{"compound": "monoclinic zirconium dioxide", "system": "nitrogen on the oxygen site, threefold O site, charge -1", "method": "r2SCAN", "shortest N–O interatomic distance [angstrom]": 2.62, "spring constant for stretching between nitrogen and the closest oxygen atom [eV/Å²]": 4.8, "N–O distance to the 2nd nearest O atom [angstrom]": 2.63, "bond-stretching force constant between nitrogen and its 2nd closest oxygen atom [eV/Å²]": 4.7}